Computed values

When Ba$_2$PaAmO$_6$ (R$\bar{3}$m) is calculated with DFT (r2SCAN), the formation energy is -3.39 eV/atom.

We ran r2SCAN+rVV10 on Rb$_3$Pa$_3$TiS$_8$ (R$\bar{3}$m) and found that its formation energy is -1.73 eV/atom.

We ran r2SCAN+rVV10 on Cs$_4$Rb$_3$NaCl$_8$ (R$\bar{3}$m) and found that its formation energy is -2.24 eV/atom.

We ran DFT (r2SCAN) on Ca$_2$Ni$_2$Au (Immm) and found that its formation energy is -0.34 eV/atom.

We ran r2SCAN+rVV10 on Cs3Na2I5 (Immm) and found that its formation energy is -1.65 eV/atom.

When CaPuBr$_6$ (R$\bar{3}$) is calculated with r2SCAN+rVV10, the formation energy is -1.83 eV/atom.

When La2Pt6GaB (I4mm) is calculated with DFT (r2SCAN), the formation energy is -0.97 eV/atom.

We ran DFT (r2SCAN) on Au$_8$Zn$_2$Si (Immm) and found that its formation energy is -0.07 eV/atom.

We ran r2SCAN+rVV10 on Ca$_2$Zn$_2$I (P6$_3$/mmc) and found that its formation energy is -0.76 eV/atom.

We ran DFT (r2SCAN) on Cu$_2$AuZn$_2$ (P4/mbm) and found that its formation energy is -0.08 eV/atom.

We ran DFT (r2SCAN) on Ba$_2$ZnSi (P2$_1$/m) and found that its formation energy is -0.34 eV/atom.

When Ra2CrF6 (Cmce) is calculated with r2SCAN+U, the formation energy is -3.65 eV/atom.